First-principles data

r2SCAN meta-GGA gives a Zn atom (bonded to 4 O; 3.61 Å from the defect) at an O vacancy holding two H (charge 0; as two H on metals; the missing O was bonded to 2 Ga and 1 Zn; nearest metals Ga at 1.9 Å, Zn at 2.1 Å, Ga at 2.5 Å, Ga at 3.1 Å and Zn at 3.4 Å) in a-InGaZnO4 (remark: such values missed their lab check; a learned potential made the glass) a nuclear quadrupole coupling constant C_Q of ⁶⁷Zn of 31.5 MHz and an EFG tensor asymmetry of 0.67.